| Formula | Symmetry | System | measured | Theory | Lattice constant a [Å] | Lattice constant c [Å] | Density [g/cm³] | Mean distance to the nearest neighbour [Å] | Shortest distance from Ti to its first shell of neighbours [Å] | Longest distance from Ti to its first shell of neighbours [Å] |
|---|---|---|---|---|---|---|---|---|---|---|
| rutile TiO2 | P42/mnm | -1% uniaxial strain along [001] | unstrained TiO2 (rutile, P42/mnm): a = 4.594, c = 2.959 Å, density 4.2 g/cm³ (specific gravity) | DFT-PBE | 4.663 | 2.938 | 4.153 | 1.953 | 1.953 | 2.010 |